DFT results

Calculations on C on Hf's site near the interface of monoclinic HfO2(001) on amorphous SiO2 (0.4 Å into the monoclinic HfO2 from interface 2, at a site bonded to 7 O) with hybrid DFT (HSE06) (remark: one site in one model; a metastable level; includes a wider rearrangement of the stack; this method missed its lab check) yield a Fermi level above the monoclinic HfO2 VBM at which charge states +1 and 0 have equal formation energy of 1.02 eV, an EC(m-HfO2) − E(+1/0) of 4.66 eV, a (+1/0) charge transition level above the VBM of amorphous SiO2 of 1.63 eV, a depth of the (+1/0) defect level below the conduction band edge of amorphous SiO2 of 5.84 eV, a Fermi level above the monoclinic HfO2 VBM at which charge states 0 and -1 have equal formation energy of 5.48 eV and an EC(m-HfO2) − E(0/-1) of 0.20 eV.